First-principles data

SevenNet-0 (machine-learned potential) run on Ba1 Cl1 Sb1 Sr1 (space group R3m) finished: Voigt–Reuss–Hill shear modulus = 14.88 GPa, isotropic Young's modulus in the Voigt–Reuss–Hill (VRH) scheme = 39.46 GPa, c11 = 43.65 GPa, c12 = 26.94 GPa, c13 = 34.36 GPa, c33 = 83.38 GPa
PET-OMat-S+D3(BJ) (machine-learned potential) run on C3H12AlN (space group R3m) finished: volume per atom = 9.3 A^3/atom
MACE-MPA-0 (machine-learned potential) run on Ni1 Sr3 (space group P6₃22) finished: ΔHf = -0.02 eV atom⁻¹
GGA-PBEsol run on Mn2Pd3Ni (space group C2/m), -1.6% uniaxial strain along [010] finished: net magnetic moment μ = 1.51 μB per atom
r²SCAN+D3(BJ)-ATM run on C₄H₁₂F₄O₂Se₂Sn₂ (space group P-1), under 0.5 GPa pressure finished: theoretical minimum direct energy gap = 4.193 eV
r²SCAN run on Ni2 Pd1 Sn2 (space group P3m1), under biaxial strain of +1.5% in the (0001) plane finished: volume per atom = 16.7 A^3/atom
HSE06 run on Ru3CoNiAl5 (space group P4mm), at 4 GPa finished: DOS within ~0.2 eV of EF = 0.288 states/eV per atom
HSE06+BSE run on Cs1 F6 Ta1 (space group R-3m) finished: median optical transition energy = 12.73 eV
r²SCAN run on Sr2TeSeV4O16 (space group C2/m), at 6 GPa finished: a-axis lattice constant = 15.60 Å, b lattice parameter = 5.709 Å, lattice parameter c = 7.853 Å, crystallographic density Dx = 4.366 g/cm³, mean NN distance = 1.795 Å, distance from oxygen to the closest atom in its first coordination shell = 1.654 Å
HSE06 run on O5 Sn2 Te1 (space group P-42₁c) finished: ΔHf = -0.96 eV atom⁻¹
Stillinger-Weber (force field) run on Hg6 S5 Te1 (space group R3) finished: c44 = 19.75 GPa, Poisson's ratio (Voigt–Reuss–Hill average) = 0.344, longitudinal acoustic velocity (polycrystalline average) = 3.438 km s⁻¹, transverse elastic wave velocity in the polycrystal = 1.675 km s⁻¹, elastic Debye temperature θD = 188.3 K
r²SCAN run on Ge1 Pb4 S2 Se3 (space group R-3m), under biaxial strain of -1% in the (11-20) plane finished: theoretical minimum direct energy gap = 0.475 eV